First-principles data

With DFT-PBEsol, we obtain for LaNd2SnO (lanthanum neodymium tin oxide) (#123) (-2% (001) biaxial strain) a direction-averaged in-plane stress σip (positive for tension) of -3.972 GPa.
Calculations on MgCoIrSn (F-43m) (+1.5% biaxial strain in the (110) plane) with DFT-PBEsol yield a direction-averaged in-plane stress σip (positive for tension) of 3.981 GPa.
Calculations on ordered ZnGa0.5Al0.5 (#12) (-2.4% (001) biaxial strain) with DFT-HSE06 yield a direction-averaged in-plane stress σip (positive for tension) of -0.436 GPa.
With rMS-RPBEl, we obtain for PdCaBN (#129) (+3% (110) biaxial strain) a direction-averaged in-plane stress σip (positive for tension) of 7.276 GPa.
Calculations on MnRhCoSi (F-43m) (-3% biaxial strain in the (001) plane) with DFT-r2SCAN yield a direction-averaged in-plane stress σip (positive for tension) of -8.970 GPa.
With DFT (LDA), we obtain for Pd5PbAs (palladium lead arsenide) (#123) ((001) in-plane biaxial strain of -2.4%, no out-of-plane cell relaxation) a direction-averaged in-plane stress σip (positive for tension) of -10.95 GPa.
With DFT-PBEsol, we obtain for Li2MgSiS4 (I-4) (+2% biaxial strain in the (001) plane, other dimensions held) a direction-averaged in-plane stress σip (positive for tension) of 1.636 GPa.
With DFT-r2SCAN, we obtain for CrMn2Co intermetallic (#225) (+1.6% (110) biaxial strain) a direction-averaged in-plane stress σip (positive for tension) of 0.734 GPa.
Calculations on Sc2ZnSb4 (P-4m2) (+1.6% biaxial strain in the (001) plane) with DFT-r2SCAN yield a direction-averaged in-plane stress σip (positive for tension) of 1.547 GPa.
Calculations on SrRuFeO6 (strontium ruthenium iron oxide) (#163) (-4.5% (0001) biaxial strain) with DFT-HSE06 yield a direction-averaged in-plane stress σip (positive for tension) of -13.22 GPa.
With DFT-r2SCAN, we obtain for ZrCaSiGeO7 (#1) ((001) in-plane biaxial strain of -2.4%, no out-of-plane cell relaxation) a direction-averaged in-plane stress σip (positive for tension) of -7.627 GPa.
With DFT-r2SCAN, we obtain for Pb5SnSe6 (lead tin selenide) (#164) ((11-20) in-plane biaxial strain of +3%, no out-of-plane cell relaxation) a direction-averaged in-plane stress σip (positive for tension) of 3.164 GPa.
Calculations on SmIr3B (samarium iridium boride) (#221) (+1.5% (001) biaxial strain) with DFT-r2SCAN yield a direction-averaged in-plane stress σip (positive for tension) of 6.223 GPa.
Calculations on Y2Pt2In intermetallic (#127) (-1.5% (001) biaxial strain) with r2SCAN+SOC yield a direction-averaged in-plane stress σip (positive for tension) of -1.969 GPa.
Calculations on Ba2ZnAl intermetallic (#44) ((100) in-plane biaxial strain of -2.25%, no out-of-plane cell relaxation) with DFT-HSE06 yield a direction-averaged in-plane stress σip (positive for tension) of -1.582 GPa.
Calculations on MnHg3Se4 (manganese mercury selenide) (#215) (+1% (111) biaxial strain) with DFT-PBEsol yield a direction-averaged in-plane stress σip (positive for tension) of 0.805 GPa.
Calculations on Sn3MgPbSe2Te3 (#38) (-1% (001) biaxial strain) with DFT-r2SCAN yield a direction-averaged in-plane stress σip (positive for tension) of -1.323 GPa.
With DFT-r2SCAN, we obtain for Cu3PSe4 (Pmn21) (-3% biaxial strain in the (001) plane, other dimensions held) a direction-averaged in-plane stress σip (positive for tension) of -5.776 GPa.
Calculations on AgCu4CoSn2 intermetallic (#25) (+1% (010) biaxial strain) with optPBE-vdW yield a direction-averaged in-plane stress σip (positive for tension) of 1.465 GPa.
Calculations on L10 PtCo (#123) (+3% (001) biaxial strain) with DFT-PBEsol yield a direction-averaged in-plane stress σip (positive for tension) of 8.947 GPa.
Calculations on In6N4PAs (#156) (+2% (0001) biaxial strain) with DFT-PBEsol yield a direction-averaged in-plane stress σip (positive for tension) of 3.175 GPa.
With DFT-PBEsol, we obtain for Ag3Au3In2 intermetallic (#5) (+2% (001) biaxial strain) a direction-averaged in-plane stress σip (positive for tension) of 1.649 GPa.
Calculations on ordered InAs0.875Sb0.125 (#115) (+3.6% (001) biaxial strain) with r2SCAN+D3(BJ)-ATM yield a direction-averaged in-plane stress σip (positive for tension) of 2.366 GPa.
With DFT-r2SCAN, we obtain for Li4OBr2 (#139) (-1% (110) biaxial strain) a direction-averaged in-plane stress σip (positive for tension) of -0.742 GPa.
With optB88-vdW, we obtain for Sb2InSn (#123) (-3% (001) biaxial strain) a direction-averaged in-plane stress σip (positive for tension) of -4.330 GPa.
With r2SCAN+D3(BJ), we obtain for HfS2Br2 (C2/m) (+4.5% biaxial strain in the (001) plane, other dimensions held) a direction-averaged in-plane stress σip (positive for tension) of 3.797 GPa.
With DFT-r2SCAN, we obtain for Sn2Sb2Te3S2 (Cm) (-3% biaxial strain in the (100) plane) a direction-averaged in-plane stress σip (positive for tension) of -2.517 GPa.
With HSEsol, we obtain for Y3Pd2In3 (P-62m) (-2.4% biaxial strain in the (0001) plane) a direction-averaged in-plane stress σip (positive for tension) of -3.769 GPa.
With DFT-PBEsol, we obtain for LaAsO4 (#141) (-2% (001) biaxial strain) a direction-averaged in-plane stress σip (positive for tension) of -4.012 GPa.
With DFT-r2SCAN, we obtain for La4Pt2Pd2As3P (C2) (-1% biaxial strain in the (001) plane) a direction-averaged in-plane stress σip (positive for tension) of -2.703 GPa.
With DFT-PBEsol, we obtain for Cu4Al intermetallic (#198) ((001) in-plane biaxial strain of +3%, no out-of-plane cell relaxation) a direction-averaged in-plane stress σip (positive for tension) of 8.006 GPa.
With DFT-r2SCAN, we obtain for ordered PuAs0.75P0.25 (#221) (+0.5% (001) biaxial strain) a direction-averaged in-plane stress σip (positive for tension) of 1.019 GPa.